the aqueous cleavage of the Si-O bond of Si(OH)3-OSi(OH)3 (a cluster model of SiO2) by water (helped by F⁻) (3 further explicit waters, etchant at 1 mol/L, associative path) was studied in PBE0-D3(BJ)/SMD//B3LYP-D4 (remark: this method missed its lab check; the change with temperature is unreliable), where its log10 of the Eyring rate constant per bond (s⁻¹) at 80 °C and 1 M etchant equals 2.1.

a free-standing (001) film of 6 cation layers cut from polar orthorhombic (Pca21) Hf0.5Zr0.5O2 (polar axis c, Hf and Zr in alternate planes, with 1 × (O replaced by NH) on each face per 26 Å² cell, faces named by its polarization as cut) was studied in HSE06 on r2SCAN+rVV10 geometries (remark: not checked against measurements; the film left that phase as it relaxed, and what it became depends on the search; rough, as the bare film leaves this phase), where its substitution energy relative to the clean slab, per O replaced by NH, with NH3 as reactant and H2O as by-product (negative if exothermic) equals 0.922 eV.

Within rev-vdW-DF2, the surface reaction Rh(cyclo[CCHCHCHCH])(C2H4)2_ads → Rh(C2H4)2_ads + cyclo[CCHCHCHCH]_ads on Rh(111) (remark: the saddle has no imaginary mode on a rigid slab) is found to have a Rh-C bond length in the transition state (breaking bond) of 2.85 Å, a Bader charge on the adsorbate in the transition state (net) of -0.08 e and a ΔZPE‡ (forward) of 0.01 eV.

F on O's site next to O on N's site in Si2N2O (space group Cmc21) (charge -2) was studied in r²SCAN, where its net Bader charge of one silicon atom located 2.8 Å from the centre of the defect equals 3.12 e, its net Bader charge of one nitrogen atom located 3.1 Å from the centre of the defect equals -2.25 e, its net Bader charge of one oxygen atom located 3.1 Å from the centre of the defect equals -1.63 e, its net Bader charge of one silicon atom located 3.2 Å from the centre of the defect equals 3.11 e, its 2-atom average of the N net atomic charge (Bader) at 3.3 Å from the defect center equals -2.29 e and its net Bader charge of one oxygen atom located 3.4 Å from the centre of the defect equals -1.66 e.

the asymmetric 41.0° grain boundary (1 -11 7)/(3 -3 1) (Σ57) in fluorite CoSi2 was studied in r²SCAN (remark: not checked against measurements), where its excess energy of the grain boundary per unit area equals 1.22 J m⁻².

gaseous CFI3 (name: fluorotriiodomethane) was studied in ωB97M-V without VV10//ωB97X-D3(BJ), where its permanent dipole moment (PDM) equals 0.80 D.

an extra Cu atom in amorphous MgSiO3 (charge 0, mean over cells' lowest sites) was studied in r2SCAN+rVV10 on r2SCAN geometries (remark: not checked against measurements; a learned potential made the glass; the glass settled further in some cells), where its E_sol (ref. bulk Cu) equals 2.60 eV and its formation energy with μ_Cu set to the energy of an isolated Cu atom equals -1.53 eV.

the gas-phase ion-pair formation e⁻ + TiCl3(NMe2) → TiCl2(NMe2)⁺ + Cl⁻ + e⁻ was studied in PBE0-D3(BJ)//ωB97X-D3(BJ) (remark: not checked against measurements), where its 0 K thermochemical threshold energy equals 8.16 eV.

Within PBEsol, monoclinic (P21/c) Hf0.5Zr0.5O2 with uncompensated vacancies on 6.25% of the O sites (stress-free, one quasi-random Hf16Zr16O60 cell) (remark: not checked against measurements) is found to have a direction-averaged clamped-strain static permittivity of 20.6, an average ion-clamped dielectric constant ε∞ of 6.43, a lowest principal low-frequency permittivity at constant strain, electronic plus ionic of 17.4, an intermediate principal value of the clamped static dielectric tensor of 20.8 and a highest principal static relative permittivity at constant strain of 23.7.

Within HSE06, osmium atom replacing platinum in a free-standing 1T-PtSe2 monolayer (remark: such values missed their lab check) is found to have a (0/-1) level relative to the valence band maximum of 1.19 eV, a (0/-1) level's depth below the conduction band minimum of 0.79 eV, a CTL (0/-1) w.r.t. vacuum of -4.94 eV, a (-1/-2) level relative to the valence band maximum of 2.39 eV, a (-1/-2) level's depth below the conduction band minimum of -0.41 eV and a CTL (-1/-2) w.r.t. vacuum of -3.74 eV.

Within PBEsol on r2SCAN geometries, interstitially incorporated Bi in amorphous Al2O3 (charge -1, Fermi level at mid-gap, mean over cells' lowest sites) (remark: not checked against measurements; a learned potential made the glass) is found to have an E_sol (ref. bulk Bi) of 4.22 eV and a formation energy with μ_Bi set to the energy of an isolated Bi atom of 1.32 eV.

a (1 1 3)-oriented titanium(III) nitride surface (space group Fm-3m) (unreconstructed, vicinal to N-ended (111), second lowest-energy edge termination in PBEsol at midway chemical potentials, whose least coordinated atom is Ti with 3 neighbours, with 1.3 fewer N atoms per period than the crystal and its terraces would have) was studied in RPBE on rescaled PBEsol geometries (remark: not checked against measurements), where its surface energy γ (chemical potentials midway between the pure elements' limits) equals 2.3 J m⁻².

SiI3CH2CHCH2 adsorbed on Si-terminated PtSi(011) (axes b < a < c) was studied in optB88-vdW//rev-vdW-DF2 (remark: the same calculation in rev-vdW-DF2 missed its lab check on binding energies), where its adsorption Gibbs free energy ΔG_ads(T, p) at T = 200 °C and p = 10 Pa, harmonic approximation equals -0.47 eV, its adsorption Gibbs free energy ΔG_ads(T, p) at T = 300 °C and p = 10 Pa, harmonic approximation equals -0.14 eV and its adsorption Gibbs free energy ΔG_ads(T, p) at T = 400 °C and p = 10 Pa, harmonic approximation equals 0.19 eV.

Within ωB97M-V//ωB97X-D3(BJ), the product complex of the gas-phase reaction Zr(N(CH3)2)4 + HOSiH2OSiH2OH → Zr(OSiH2OSiH2OH)(N(CH3)2)3 + HN(CH3)2 (singlet; second reactant: a molecular model of a pair of neighbouring silanols; surface modeled: silica) (remark: not checked against measurements) is found to have an enthalpy change from the free reactants at 298 K of -199.4 kJ mol⁻¹.

gaseous CN⁺ (triplet, cation of: cyano radical) was studied in B2GP-PLYP-D3(BJ)//ωB97X-D3(BJ) (remark: the singlet is spin-contaminated, so the true gap is probably about twice this), where its ΔE_elec(singlet − triplet) equals 0.39 eV.

Within PBEsol with a finer k-mesh on r2SCAN+rVV10 geometries, a wurtzite-type GaN(0001) capacitor with C-terminated TiC(111) electrodes at zero bias (8 cation planes thick, rock-salt TiC strained to fit the film, single domain) (remark: the same calculation in r2SCAN+rVV10 missed its lab check; an interface reacted; a band edge is near the Fermi level in r2SCAN+rVV10, so carriers may spill into the film; includes any change in the interface's bonding) is found to have a change in electron Schottky barrier height on polarization reversal (P away from minus toward the electrode) of -1.58 eV.

P diffusing interstitially in ruthenium monoaluminide (space group Pm-3m) (under 1 bar of P2, as if the solution stayed dilute and no compound formed) was studied in r2SCAN + harmonic transition-state theory (remark: not checked against measurements), where its log₁₀ of the permeability Φ (atoms m⁻¹ s⁻¹) at 100 °C equals -12.5, its log₁₀ of the permeability Φ (atoms m⁻¹ s⁻¹) at 400 °C equals 0.8 and its log₁₀ of the permeability Φ (atoms m⁻¹ s⁻¹) at 800 °C equals 7.1.

An O atom (neighbours In at 2.13 Å (which has 6 O), In at 2.16 Å (4 O), In at 2.20 Å (5 O), In at 2.57 Å (6 O); 2.88 Å from the defect) at an O vacancy holding one H (charge -1; as H on metal; the missing O was bonded to 3 In; nearest metals In at 2.0 Å, In at 2.0 Å, In at 2.2 Å, In at 3.3 Å and In at 3.8 Å) in amorphous InZnO_x (In/Zn = 2/1) was studied in HSE06 on r2SCAN geometries (remark: such values missed their lab check; a learned potential made the glass; the structure isn't a minimum in HSE06; it may ionize in a larger cell; metals trap two of the electrons, and in HSE06 such forms are almost never as stable as charge +1; includes a lasting rearrangement of the glass), where its ¹⁷O NMR quadrupolar coupling parameter C_Q equals 2.95 MHz and its electric field gradient asymmetry parameter equals 0.79.

Within r2SCAN-D4/SMD//B3LYP-D4, rupture of the Si–O bond of Si(OH)3-OSiH3 (a molecular model of SiO2) by H2PO4⁻-assisted water attack in aqueous medium (3 further explicit waters, etchant at 1 mol/L, associative path) (remark: this method missed its lab check) is found to have a G_rel of the reactant complex (RC) at 25 °C, with the infinitely separated reactants set to zero of 3.6 kJ mol⁻¹, a free energy of the Si–O bond-forming transition state TS1 relative to the isolated reactants at 25 °C of 46.8 kJ mol⁻¹, a ΔG of the first intermediate (adduct) vs. separated reactants at 25 °C of 38.2 kJ mol⁻¹, a relative free energy of the second transition structure (H transfer) at 25 °C, with the sum of the isolated reactants set to zero of 43.1 kJ mol⁻¹, a free energy of intermediate 2 (an adduct) with respect to the isolated reactants at 25 °C of 42.5 kJ mol⁻¹ and a ΔG(TS3, Si–O cleavage + H transfer) vs. separated reactants at 25 °C of 48.7 kJ mol⁻¹.

the reaction Al(C2H5)* → Al* + C2H5* on Al-terminated Al3Ta(110) was studied in r2SCAN+rVV10//rev-vdW-DF2 (remark: the same calculation in rev-vdW-DF2 missed its lab check), where its Ea from the adsorbed reactant equals 0.60 eV.

Within optB88-vdW//rev-vdW-DF2, CH3C(N)CO adsorbed on Cu(111) (remark: the same calculation in rev-vdW-DF2 missed its lab check) is found to have a formation energy referenced to gas-phase CH4, NH3, H2O and H2 of 4.90 eV.

Within r2SCAN-D4/SMD//B3LYP-D4, Si-Ge bond breaking by OH⁻(aq) in SiGe modeled as a SiH(GeH3)F-GeH3 cluster (3 further explicit waters, etchant at 1 mol/L, associative path) (remark: this method missed its lab check) is found to have a G_rel of the reactant complex (RC) at 25 °C, with the infinitely separated reactants set to zero of 36.8 kJ mol⁻¹, a ΔG of the first intermediate (adduct) vs. separated reactants at 25 °C of -23.2 kJ mol⁻¹, a free energy of the second transition state (Si–Ge bond breaking) relative to the isolated reactants at 25 °C of -12.1 kJ mol⁻¹, a Gibbs energy of the 2nd intermediate with respect to the infinitely separated reactants at 25 °C (bond ruptured, new group attached to the centre) of -19.7 kJ mol⁻¹, a Gibbs free energy of TS3 (H transfer) relative to the separated reactants at 25 °C of -25.8 kJ mol⁻¹ and a Gibbs free energy change from the separated reactants to the product complex at 25 °C of -97.6 kJ mol⁻¹.

Within rev-vdW-DF2, cyclo[C(CHCH3)CHCHCHCHCH]* + O* → cyclo[C(CHCH2)CHCHCHCHCH]* + OH* on Mo(321) is found to have a C-H bond length in the transition state (breaking bond) of 1.43 Å, a length of the forming H-O bond in the transition state of 1.21 Å, an absolute value of the transition-state imaginary frequency, frozen slab of 1365 cm^-1, a Bader charge on the adsorbate in the transition state (net) of -1.96 e and a ΔZPE‡ (forward) of -0.11 eV.

Within r2SCAN+rVV10//rev-vdW-DF2, the reaction Al(EtCp)(CH3)* → Al(EtCp)* + CH3* on Al/Ni-terminated NiAl(110) (remark: the same calculation in rev-vdW-DF2 missed its lab check) is found to have an Ea from the adsorbed reactant of 0.26 eV.